intermetallic CdBi2 (space group I4122)
functional: r2SCAN+rVV10
incompressibility: 32 GPa

intermetallic RhZnIn2 (space group P63/mmc)
functional: DFT-r2SCAN
maximum ρλ over the transport axes: 29.4 ×10⁻¹⁶ Ω m²